First-principles data

At the PBEsol on HSE06 geometries level, As on the Si site next to vanadium on the Si site in 4H-SiC (P63mc) (4H polytype, charge 0, spin 1, on the hexagonal site of Si and the quasi-cubic site of Si, about Cs symmetry, nucleus: Si with 4 C at 1.84 to 1.90 Å, 3.09 Å from the atom with the most spin, mean of 2 alike) shows a net spin on the atom (in its Voronoi cell) of 0.013 electrons.